First-principles data

transition-state theory on RPBE with r²SCAN+rVV10's prefactor gives an individual Au atom on the (100) surface of Cu (remark: the same calculation in r2SCAN+rVV10 missed its lab check on barriers) a rate per path of hopping in the easiest direction (25 °C) of 27000 s⁻¹, a rate per path of hopping in the easiest direction (100 °C) of 1e+06 s⁻¹, a rate per path of hopping in the easiest direction (250 °C) of 6.6e+07 s⁻¹ and a rate per path of hopping in the easiest direction (400 °C) of 6.6e+08 s⁻¹. r²SCAN predicts that substitutional Cu on the Si sublattice at the (211) twin boundary in C11b MoSi2 (replacing the most tightly squeezed silicon atom, one solute atom for every 0.85 nm²) (remark: not checked against measurements; the solute relaxes over 1 Å off that site) has a segregation energy from a substitutional site in bulk MoSi2 (negative if bound) of -0.87 eV. B2GP-PLYP-D3(BJ)//ωB97X-D3(BJ) gives the gas-phase ion-pair formation e⁻ + ReH → Re⁺ + H⁻ + e⁻ (remark: not checked against measurements) a thermochemical threshold energy at 0 K of 9.36 eV. r²SCAN gives AlN (wurtzite), B content 16.7% of cation sites ((0001) epitaxial film, +1% biaxial strain, alloy modeled by one Al40B8N48 SQS) (remark: the same calculation in HSE06 missed its lab check) a computed band gap (counting any defect levels) of 4.83 eV. harmonic transition-state theory on optB88-vdW//rev-vdW-DF2 predicts that the reaction cyclo[CCH(O)CHCHCHCH]* + O* → cyclo[CCCH(O)CHCHCH]* + OH* on Ru(10-11) (remark: the same calculation in rev-vdW-DF2 missed its lab check on barriers) has a log10 of the forward rate constant in s⁻¹ (200 °C, per site at unit coverages) of -2.9, a log10 of the forward rate constant in s⁻¹ (300 °C, per site at unit coverages) of -0.1, a log10 of the forward rate constant in s⁻¹ (400 °C, per site at unit coverages) of 1.8 and a log10 of the backward rate constant in s⁻¹ (300 °C, per site at unit coverages) of 4.4. optB88-vdW//r²SCAN+rVV10 predicts that bis(ethylbenzene)molybdenum adsorbed on a full inhibitor layer of bis(dimethylamino)dimethylsilane (bound by SiMe2(NMe2)2 + H* → SiC4H12N* + C2H7N; 2.1 per nm²), less one molecule per cell, on amorphous SiO2 surface bearing 4.1 OH groups per nm² (lateral cell area: 1.45 nm²) (remark: not checked against measurements; one patch of a glass that a learned potential made; the reference layer relaxed to a lower form; the slab has a lower form) has a molecular adsorption energy (negative if bound) of -1.27 eV. r²SCAN gives an oxygen-site vacancy adjacent to the hydrogen interstitial (V_O–H_i) in anatase TiO2 (defect charge of +1) (remark: the H fills the vacancy) a Bader charge of O (mean over 2 atoms 3.7 Å from the defect's centre) of -1.16 e, a Bader charge of O (mean over 2 atoms 3.8 Å from the defect's centre) of -1.15 e, a Bader charge of O (one atom 4.0 Å from the defect's centre) of -1.15 e and a Bader charge of Ti (mean over 2 atoms 4.3 Å from the defect's centre) of 2.33 e. RPBE//rev-vdW-DF2 predicts that monoclinic MoO2 (No. 14) (remark: not checked against measurements) has an energy of formation of -1.73 eV/atom. Experimentally, it has a formation enthalpy of -588.9 kJ/mol (298 K). r²SCAN+rVV10 predicts that the polar o-phase of Hf0.25Zr0.75O2 (Pca2₁) (unstressed, one Zr24Hf8O64 special quasi-random structure, single-domain, long axis labelled 1, positive 3 along the polarization relative to the fluorite parent phase) (remark: not checked against measurements) has an elastic constant C44 of 91 GPa, an elastic constant C55 of 93 GPa and an elastic constant C66 of 131 GPa. ωB97X-D3(BJ) gives gaseous SnMeI (name: iodo(methyl)tin) a zero-point energy of 0.975 eV, a lowest harmonic wavenumber of 96 cm-1 and a highest harmonic wavenumber of 3153 cm-1. GGA-PBEsol predicts that randomly distributed B_Si substitutional defects in Si2 W1 (No. 139) (5.8 defects per 100 lattice sites, i.e. 9% of the Si sublattice) has a typical distance from B to the nearest B of 2.98 Å, a typical distance from B to the nearest W of 2.46 Å, a typical distance from B to the nearest Si of 2.45 Å, a typical distance from W to the nearest W of 3.14 Å, a typical distance from W to the nearest Si of 2.56 Å and a typical distance from Si to the nearest Si of 2.58 Å. r²SCAN predicts that an isolated [110] wire in vacuum, 0.44 nm in diameter, of Ta (No. 229) (4 atoms per unit cell, T = 300 K, transport along the wire axis) (remark: not checked against measurements; magnetic here, unlike the bulk, perhaps spuriously; another spin state competes) has a ballistic conductance (Fermi level shifted by -0.2 eV) of 2.03 G₀, a ballistic conductance (Fermi level shifted by -0.1 eV) of 1.99 G₀, a ballistic conductance (Fermi level shifted by +0.1 eV) of 2.31 G₀ and a ballistic conductance (Fermi level shifted by +0.2 eV) of 2.95 G₀. CCSD(T)//ωB97X-D3(BJ) predicts that dissociative ionization of gaseous InCl2(PH3) into InCl(PH3) + Cl⁺ + 2 e⁻ by electron impact (remark: not checked against measurements) has a thermochemical threshold energy at 0 K of 14.93 eV. ωB97M-V//ωB97X-D3(BJ) predicts that gaseous C2H5Br (name: bromoethane) has a Br 4p share of the orbital emptied by vertical ionization of 92 %, a H 1s share of the orbital emptied by vertical ionization of 5 % and a root-mean-square radius of the orbital emptied by vertical ionization of 1.4 Å. RPBE//rev-vdW-DF2 predicts that Al(Me-amd)(C2H5)* → Al(C2H5)* + Me-amd* on Al/Rh-terminated RhAl(110) (Me-amd: N,N'-dimethylacetamidinate) (remark: this method puts whole depositions too far uphill) has a reaction energy (each species adsorbed separately) of 0.12 eV. transition-state theory on optB88-vdW//r²SCAN+rVV10 gives the reaction CoCp2 → Co(C5H5)* + C5H5* (CoCp2 = bis(cyclopentadienyl)cobalt) at a full inhibitor layer of aniline (bound by aniline → C6H6N* + ½ H2; 2.0 per nm²) on bare Co(0001) (1.47 nm² cell, gas at 10 Pa) (remark: not checked against measurements; a surface atom is drawn up, over an unknown barrier; an upper limit; from a constrained structure, not a true saddle; its electronic state is in doubt; the true top may be higher; with estimated vibrations) a log10 of the rate constant of the reaction from the adsorbed state in s⁻¹ (250 °C) of -15.8. HSE06 predicts that substitutional copper on the silicon site (Cu_Si) in ordered Ge0.25Si0.75 (No. 115) (ordered alloy, 2g site coordinated by 2 Si and 2 Ge, mean distance 2.38 Å) (remark: this method missed its lab check on levels) has a zero phonon line (electron capture at charge 0) of 0.46 eV, a relaxation energy (electron capture at charge 0) of 0.15 eV, a mean phonon energy (electron capture at charge 0) of 29 meV, a lower bound on the Huang Rhys factor (electron capture at charge 0) of 5.2, a classical barrier to nonradiative capture (electron capture at charge 0) of 0.17 eV and an emission peak if radiative (electron capture at charge 0) of 0.31 eV. LAK on r²SCAN geometries predicts that a Zn atom (bonded to 3 O; to 4 O without the defect; 2.73 Å from the defect) at interstitial H (charge -1; as H on metal; nearest metals Zn at 1.6 Å, Zn at 1.7 Å, Zn at 2.7 Å, Zn at 3.0 Å and Zn at 3.0 Å) in a-In–Ga–Zn–O with cation ratio In:Ga:Zn = 1:3:6 (remark: such values missed their lab check; a learned potential made the glass; usually not the lowest form at this charge; the sign means little, as η is near 1) has a quadrupole coupling C_Q of ⁶⁷Zn of 42.1 MHz. PBEsol ΔSCF on r²SCAN+rVV10 geometries gives an F atom (bonded to Ga of the surface; F-surface Ga 1.75 Å) of reacted NF3 (split into NO (with O from the slab, on O), F (on In and Zn) and 2 × F (on Ga)) on bare amorphous InGaZnO4 (coverage 0.86 per nm²) (remark: its lab check passed, but had no case like this; one small patch, and a learned potential made the glass; other products may be lower) a core-level F 1s binding energy (from the vacuum level of the adsorbate-free surface, calibrated to one measured line) of 689.90 eV. DLPNO-CCSD(T)/CBS//B3LYP-D4 plus ωB97M-V/SMD solvation predicts that aqueous Si-N bond scission in SiF3-NH2 (a cluster representing silicon nitride) by HF in the presence of H3O⁺ (3 additional explicit water molecules, 1 M preassociated etchant, associative pathway) (remark: this method missed its lab check) has a Gibbs energy of the reactant complex relative to the separated reactants (25 °C) of 32.3 kJ/mol, a Gibbs energy of the first transition state relative to the separated reactants (Si-F forms and 2 H transfers, 25 °C) of 40.7 kJ/mol, a Gibbs energy of the first intermediate relative to the separated reactants (adduct, 25 °C) of -58.9 kJ/mol, a Gibbs energy of the second transition state relative to the separated reactants (Si-O forms, 25 °C) of -54.8 kJ/mol, a Gibbs energy of the second intermediate relative to the separated reactants (adduct, 25 °C) of -68.2 kJ/mol and a Gibbs energy of the third transition state relative to the separated reactants (Si-N breaks and 2 H transfers, 25 °C) of 4.4 kJ/mol. ωB97M-V//PBE0-D3(BJ) predicts that the gas-phase reaction InMe2Et → InHMe2 + C2H4 (remark: not checked against measurements) has an activation enthalpy at 298 K (one step) of 151.3 kJ/mol, a Gibbs energy of activation at 298 K and 1 bar (one step) of 162 kJ/mol, a Gibbs energy of activation at 500 K and 1 bar (one step) of 167 kJ/mol and a Gibbs energy of activation at 700 K and 1 bar (one step) of 172 kJ/mol. HSE06 on r²SCAN geometries gives an In atom (neighbours O at 2.16, 2.20, 2.21, 2.24, 2.32 and 2.34 Å; nearest metal Ga at 3.06 Å; 2.68 Å from the defect) at an O vacancy holding one H (charge 0; as H on metal; the missing O was bonded to 1 In and 2 Ga; nearest metals In at 1.7 Å, Ga at 1.8 Å, In at 2.7 Å, Ga at 2.8 Å and Ga at 3.3 Å) in a-In–Ga–Zn–O with cation ratio In:Ga:Zn = 1:2:1 (remark: not checked against measurements; a learned potential made the glass; it may ionize in a larger cell; this method's Ga and In couplings were 30 to 70% too small in two measured radicals; the isotropic part lacks core polarization; this form is never the stable one in HSE06) an isotropic ¹¹⁵In hyperfine coupling of 144 MHz, a principal ¹¹⁵In hyperfine value (smallest in size) of 143 MHz, a principal ¹¹⁵In hyperfine value (middle in size) of 143 MHz and a principal ¹¹⁵In hyperfine value (largest in size) of 145 MHz. r²SCAN+rVV10 gives (Al + Cl)-doped rutile TiO2 (8-f.u. cell, 2 Ti replaced with Al, 2 O replaced with Cl) (lowest in energy of the arrangements tried, relaxed to σij = 0, Cm space group, indexed on the ideal rutile cell with a ≤ b) (remark: not checked against measurements; the cell is polar, so this may be a frozen ferroelectric's response; undoped rutile TiO2 comes out much too soft; includes local shifts around the defects) an ionic polarization from formal charges of 23.4 μC/cm². ωB97M-V//ωB97X-D3(BJ) gives the gas-phase dissociation Ru(CO)2(PF3)⁻ → Ru(CO)2 + PF3⁻ (remark: not checked against measurements) a dissociation energy at 0 K of 3.80 eV.